Task: estimate the r²SCAN+rVV10 result for AuITe2 (P21/c).
Answer: formation energy per atom -0.05 eV per atom

Task: estimate the r2SCAN result for ClNa3O4W (P21).
Answer: formation energy per atom -2.24 eV per atom

Task: estimate the r2SCAN result for cubic antiperovskite NNi3Zn.
Answer: magnetization M 0.00 μB per atom

Task: estimate the r²SCAN+rVV10 result for Ga on Sn's site in TlSnCl5 (C2/m).
Answer: emission FWHM at room temperature 0.73 eV and defect electron-phonon coupling strength (Huang-Rhys S) 65.0

Task: estimate the band alignment in G0W0 (on r²SCAN's bands) result for the (100) surface of ZnBeTe2 (P-4m2).
Answer: quasiparticle ionisation energy (IE) from G_0W_0 6.24 eV and depth of the G0W0 conduction band minimum below the vacuum level at the most stable surface 3.24 eV

Q: What does r2SCAN give for V3B2 (P4/mbm)?
A: The magnetization M is 0.00 μB per atom.

Task: estimate the r²SCAN+rVV10, against HSE06's band edges result for a H_i center in I5InPb2 (I4/mcm).
Answer: donor level below the CBM 0.80 eV, interstitial hydrogen acceptor energy EA − EV 1.61 eV and trap depth of the deepest defect level, relative to the nearest band edge 0.80 eV

Q: What does r²SCAN+rVV10 give for AgF16Li3O8Re4 (Pmm2)?
A: The ρ_calc is 5.24 g/cm3, the energy relative to competing phases is 23 meV per atom and the cohesive energy per atom is 4.66 eV per atom.

Q: What does HSE06+D3 give for Cl12Hg3Tl2 (P2/m)?
A: The formation energy per atom is -0.79 eV per atom.

Q: What does r²SCAN+rVV10 give for LiMgPdSn (F-43m)?
A: The magnetization M is 0.00 μB per atom.

Q: What does PBE give for Au3La2Si3Sr (P-6m2)?
A: The mean atomic volume is 24.0 A^3/atom.

Task: estimate the r2SCAN result for a (100) slab of Pt2Si2Sr (P4/nmm).
Answer: work function Φ 3.74 eV

Q: What does r2SCAN give for lithium magnesium germanate (Li2MgGeO4) (Pc)?
A: The formation energy per atom is -2.36 eV per atom.

Task: estimate the r2SCAN result for LuPtY2 (P21/c).
Answer: magnetization M 0.10 μB per atom

Task: estimate the r²SCAN+rVV10 result for Cs2O2Sn (P21/c).
Answer: ρ_calc 5.04 g/cm3, energy relative to competing phases 21 meV per atom and cohesive energy per atom 3.70 eV per atom

Q: What does r²SCAN+rVV10, with faces that PET-OMat relaxed and DFT didn't give for beta-Li3PO4 (Pmn21)?
A: The formation energy of a 5 nm nanoparticle (slabs relaxed with an MLIP only) is -2.573 eV per atom.

Task: estimate the VASP (PBEsol with hybrid band edges) result for lithium-doped ZnTe with a dopant concentration of 10^20.4 cm⁻³, grown at 1000 °C and anion share 0.8.
Answer: log₁₀ of the hole density in cm⁻³ 18.61, acceptor ionization energy EA 0.0447 eV, log10 of the solid solubility limit in atoms/cm³ 21.08 and solute supersaturation Δμ -0.108 eV

Task: estimate the r2SCAN result for a neutral v_Si center in potassium tetrasilicate wadeite (at the Si-rich extreme).
Answer: ΔEf 12.51 eV

In experiments on CuI (marshite, F-43m), the formation enthalpy is -67.8 kJ/mol (298 K).
Task: estimate the r2SCAN result for CuI (R3m).
Answer: formation energy per atom -0.18 eV per atom

Q: What does our DFT code (PBEsol) give for Si: silicon with 2 Pt and 2 H added, in charge state −2, structure f5dfc7?
A: The energy relative to the initial configuration is -0.23 eV.

Task: estimate the VASP (PBEsol) result for beryllium-doped BAs with a dopant concentration of 10^18.55 cm⁻³, grown at 900 °C and anion share 0.1.
Answer: log₁₀ of the hole density in cm⁻³ 18.51, log10 of the solid solubility limit in atoms/cm³ 19.87 and solute supersaturation Δμ -0.529 eV

Q: What does r²SCAN+rVV10 give for AsLaZr (I4/mmm)?
A: The calculated band gap is 0.00 eV.

Task: estimate the HSE (32% exact exchange) result for Sn in Al42Ga6N48 at +1.5% strain.
Answer: energy relative to the unstrained binaries 6 meV per cation

Q: What does PBE hop and exchange barriers with kinetic Monte Carlo give for Pd on Rh(100), at 410 K and 0.2 ML/s?
A: The fraction of atoms incorporated into the seed layer by exchange is 0.0 %.

Task: estimate the VASP (PBE+U) result for GaN:Sb.
Answer: transition level referenced to the VBM 0.8243 eV, hole capture barrier 0.306 eV, DLTS peak temp. 472 K and emitted photon energy hν 2.20 eV

Q: What does r2SCAN give for AsOYZn (P4/nmm)?
A: The ρ_calc is 5.91 g/cm3, the energy relative to competing phases is -27 meV per atom and the cohesive energy per atom is 4.86 eV per atom.

Task: estimate the PBE result for Zr3Sn2C2 (P-3m1) (compare: mixture).
Answer: DFT-PBE atomic volume 18.01 A^3/atom and ΔEf (PBE) -0.698 eV per atom

Q: What does VASP and PySCF (embedded CASSCF) give for Cr³⁺ in Rb2KGaCl6?
A: The ²E_g energy level is 2.373 eV, the E_abs(⁴A_2 → ⁴T_2) is 1.549 eV and the emission transition energy is 1.268 eV.

Q: What does band alignment in G0W0 (on r²SCAN's bands) give for a (11-20) slab of BiNa2O6Ta (R3)?
A: The quasiparticle ionisation energy (IE) from G_0W_0 is 7.61 eV and the depth of the G0W0 conduction band minimum below the vacuum level at the most stable surface is 4.53 eV.

Task: estimate the r2SCAN result for the (112) surface of YbPt2Si2 (I4/mmm).
Answer: γ_surf 1.28 J/m^2

Task: estimate the DFT code (PBE, 216 sites) and PyCCE result for the neutral OV center with Ge at the side site in 3C-SiC with 6.4% ¹³C and 1% ²⁹Si under (−1, −1, 0)% strain.
Answer: nuclear-spin memory qubits per defect center 0.898 and Ramsey decay time 0.591 µs

Task: estimate the PBE with harmonic transition-state theory and trapping result for hydrogen in iridium with 100 ppm of palladium at 490°C.
Answer: log₁₀[D_app/(m² s⁻¹)] -9.810